1. bare Ru(0001), reaction SiH(NMe2)3 → Si(NMe2)3* + H* (SiH(NMe2)3 = tris(dimethylamino)silane) at a full inhibitor layer of aniline (bound by aniline → C6H6N* + ½ H2; 1.9 per nm²), 1.57 nm² cell, gas at 10 Pa: transition-state theory on r2SCAN+rVV10 (remark: not checked against measurements; assumes that the H is carried off; from a constrained structure, not a true saddle; with estimated vibrations) log10 of the net rate per site in s⁻¹, ignoring competing reactions (150 °C) 4.3, log10 of the net rate per site in s⁻¹, ignoring competing reactions (250 °C) 3.5, log10 of the net rate per site in s⁻¹, ignoring competing reactions (350 °C) 2.4
2. bare W(110), reaction MoCl5 → MoCl4* + Cl* at a full inhibitor layer of dichlorodimethylsilane (bound by SiMe2Cl2 → SiC2H6* + 2 Cl*; 2.0 per nm²), 1.48 nm² cell, gas at 10 Pa: transition-state theory on optB88-vdW//r2SCAN+rVV10 (remark: not checked against measurements; an unconfirmed saddle; the inhibitors move aside, over an unknown barrier; with estimated vibrations) log10 of the net rate per site in s⁻¹, ignoring competing reactions (250 °C) 4.1, log10 of the net rate per site in s⁻¹, ignoring competing reactions (400 °C) 4.1, log10 of the net rate per site in s⁻¹, ignoring competing reactions (550 °C) 4.0